chlorinated m-HfO2(-111), terminal Cl 2.3 nm⁻², bridging Cl 6.9 nm⁻², etch step *HfCl2 + *O + HF(g) + HF(g) → *HfCl2-F + *O-H + HF(g), where F is shared with Hf (HF splitting its H-F bond over HfCl2 and O, with a second HF as the proton's relay), at a site where one Hf atom starts bonded to O at 1.98, O at 2.03, O at 2.06, O at 2.17, O at 2.31, Cl at 2.42, Cl at 2.73 Å, 1.31 nm² cell
functional: r2SCAN+rVV10
remark: includes the strain of a crowded layer
equilibrium length of the newly formed Hf-F bond in the optimized product structure: 2.24 Å
equilibrium length of the newly formed O-H bond in the optimized product structure: 0.98 Å